{"formula": "Ni(111) with adsorbed NiHCl", "xc": "rev-vdW-DF2", "remark": "this method missed its lab check", "formation energy referenced to solid nickel and HCl gas [eV]": -0.90}
{"formula": "CH2 adsorbed on the CH3-precovered Al-terminated θ-CuAl2(001) surface (4.1 CH3/nm²)", "case": "cell cross-section 1.46 nm^2", "xc": "RPBE//rev-vdW-DF2", "remark": "the same calculation in rev-vdW-DF2 missed its lab check on clean surfaces; the surface itself rearranges", "reaction energy of formation from gaseous CH4 and gaseous H2 [eV]": 0.42, "change in adsorption energy relative to the clean surface (positive = weaker binding) [eV]": -0.15}